* yttrium chromium manganese oxide Y2CrMnO6 (#14), (010) facet, 8.5-Å-thick slab: DFT-PBEsol (remark: not the ground state) surface energy 1.23 J/m2
* Ru4Rh intermetallic (#164), (10-11) facet, 9.3-Å-thick slab: WC (remark: doubtful: it includes the strain energy of another functional's geometry) surface energy 3.38 J/m2
* strontium calcium telluride SrCa2Te3 (#71), (010) facet, 16.1-Å-thick slab: optB88-vdW (remark: doubtful: it includes the strain energy of another functional's geometry) surface energy 0.44 J/m2
* As1 N2 U2 (#164), (11-20) facet, 3.8-Å-thick slab: MACE-MPA-0 (machine-learned potential) surface energy 1.16 J/m2